Simulation summary

The reaction RuEt(CO)2* + H2 → RuH(CO)2* + C2H6 on methylated amorphous SiO2 (a model of SiOCH), with 2.8 Si-CH3 and 1.4 OH per nm², carrying the product of O-H* + RuCpEt(CO)2 → O-RuEt(CO)2* + CpH (surface cell area 1.45 nm²) was studied in optB88-vdW//r2SCAN+rVV10 (remark: not checked against measurements; one patch of a glass that a learned potential made; the adsorbed molecule has a nearly broken bond; the slab may have a lower form), where its transition-state energy relative to the adsorbed state equals 0.05 eV.